When the reaction AsH3(g) → AsH2* + H* (dissociative adsorption) at the two atoms of one dimer (bare Si and bare Si) on clean Si(001)-2x1 with its in-plane lattice constant changed by +3.0% (surface cell area 2.51 nm²) is calculated with transition-state theory on RPBE//r2SCAN+rVV10 (remark: r2SCAN+rVV10 missed its lab check on barriers), the log10 of the rate of crossing the barrier in s⁻¹ (from the gas at 1 Torr, per free site, 400 °C) is 1.8, the log10 of the rate of crossing the barrier in s⁻¹ (from the gas at 1 Torr, per free site, 600 °C) is 2.0, the log10 of the rate of crossing the barrier in s⁻¹ (from the gas at 1 Torr, per free site, 800 °C) is 2.1, the log10 of the rate of crossing the barrier in s⁻¹ (from the gas at 1 Torr, per free site, 1000 °C) is 2.3, the log10 of the rate constant of crossing the barrier in s⁻¹ (from the adsorbed state, 400 °C) is 9.5 and the log10 of the rate constant of crossing the barrier in s⁻¹ (from the adsorbed state, 600 °C) is 10.2.
We ran transition-state theory on r2SCAN+rVV10 on the etch step (*O)2SiF2 + CH3F(g) → (*O)SiF3 + *OCH3 (CH3F breaking the Si-O back bond) on α-quartz SiO₂(0001) with 9.7 × 10¹⁴ F atoms/cm² (1.44 nm² supercell) (remark: this method missed its lab check on barriers) and found that its log10 of the rate of crossing the barrier in s⁻¹ (from the gas at 1 Torr, per free site, 25 °C) is -40.3, its log10 of the rate of crossing the barrier in s⁻¹ (from the gas at 1 Torr, per free site, 250 °C) is -22.4, its log10 of the rate of crossing the barrier in s⁻¹ (from the gas at 1 Torr, per free site, 600 °C) is -12.7, its log10 of the rate constant of crossing the barrier in s⁻¹ (from the adsorbed state, 25 °C) is -33.8 and its log10 of the rate constant of crossing the barrier in s⁻¹ (from the adsorbed state, 250 °C) is -14.7.